Calculated properties

La4Bi3 [I-43d] was studied in r²SCAN+rVV10, where its electric field gradient V<sub>zz</sub> at La equals -2.40 ×10²¹ V/m², its EFG asymmetry (La) equals 0.00, its La quadrupolar coupling constant C<sub>Q</sub> (absolute value) equals 12.0 MHz, its frequency of the uppermost La NQR line equals 2.56 MHz, its electric field gradient V<sub>zz</sub> at Bi equals 15.7 ×10²¹ V/m² and its EFG asymmetry (Bi) equals 0.00.
As2 Fe1 La2 O2 Ru1 [P-4m2, tetragonal] was studied in r²SCAN, where its electric field gradient V<sub>zz</sub> at Ru equals 2.29 ×10²¹ V/m², its Ru quadrupolar coupling constant C<sub>Q</sub> (absolute value) equals 25.4 MHz and its frequency of the uppermost Ru NQR line equals 7.63 MHz.